Formula, Space group, Case, Theory, Result
WSn3S6Se2, Pm, -, r²SCAN+rVV10, average DOS within approximately ±0.4 eV of the Fermi level 0.181 states/eV per atom
NiAuAgIn2, P3m1, -1% uniaxial strain along [11-20], PET-OMat-S (machine-learned potential), volume per atom 19.6 Å3/atom
Cd3Hg2Zn3S8, P3m1, -, PET-MAD-S 1.6+D3(BJ) (machine-learned potential), bulk elastic modulus 65 GPa
Gd2CN2O2, P-3m1, -0.8% (0001) biaxial strain, vdW-DF2, max. atomic spin moment m_s 6.753 μB